Q: What does HSE06 give for Ga$_{2}$Rb$_{2}$Sb$_{2}$O$_{7}$ (P$\bar{3}$m1, #164)?
A: The computed electronic band gap is 4.6 eV.